Simulation summary

non-crystalline In0.56Mg0.21Ge0.16Zn0.07Ox was studied in r2SCAN with HSE06's shift (remark: a learned potential made the glass), where its real part of the refractive index at 633 nm equals 1.990. non-crystalline silicon-nitrogen (74 at.% Si and 26 at.% N, 2.458 g/cm3) was studied in r2SCAN with HSE06's shift (remark: a learned potential made the glass; this method failed a lab check: refractive index), where its real part of the refractive index at 633 nm equals 3.591. Within r2SCAN with HSE06's shift, Si–C–H glass (42 at.% Si, 41 at.% C and 17 at.% H, 1.916 g/cm3) (remark: a learned potential made the glass; this method failed a lab check: refractive index) is found to have a real part of the refractive index at 633 nm of 2.325. Within r2SCAN with HSE06's shift, amorphous C52B27Si21 at 2.628 g/cm³ (remark: a learned potential made the glass; this method failed a lab check: refractive index) is found to have a real part of the refractive index at 633 nm of 2.905. amorphous Sn50Ga24Si18Al8 oxide was studied in r2SCAN with HSE06's shift (remark: a learned potential made the glass), where its real part of the refractive index at 633 nm equals 1.895. Within r2SCAN with HSE06's shift, non-crystalline In0.44Sn0.3Mg0.26Ox (remark: a learned potential made the glass) is found to have a real part of the refractive index at 633 nm of 2.025. Within r2SCAN with HSE06's shift, non-crystalline SiNH (atomic ratio Si:N:H = 79:11:10, 2.235 g/cm3) (remark: a learned potential made the glass; this method failed a lab check: refractive index) is found to have a real part of the refractive index at 633 nm of 3.757. Within r2SCAN with HSE06's shift, amorphous Zn72Hf28 oxide (remark: a learned potential made the glass) is found to have a real part of the refractive index at 633 nm of 2.024. non-crystalline Sn0.58Mg0.3Zn0.12Ox was studied in r2SCAN with HSE06's shift (remark: a learned potential made the glass), where its real part of the refractive index at 633 nm equals 1.967. non-crystalline silicon-carbon-nitrogen (54 at.% Si, 13 at.% C and 33 at.% N, 2.894 g/cm3) was studied in r2SCAN with HSE06's shift (remark: a learned potential made the glass; this method failed a lab check: refractive index), where its real part of the refractive index at 633 nm equals 2.699. non-crystalline Si7N3 (2.607 g/cm3) was studied in r2SCAN with HSE06's shift (remark: a learned potential made the glass; this method failed a lab check: refractive index), where its real part of the refractive index at 633 nm equals 3.421. non-crystalline In-Ga-O (cation ratio In:Ga = 80:20) was studied in r2SCAN with HSE06's shift (remark: a learned potential made the glass), where its real part of the refractive index at 633 nm equals 2.103.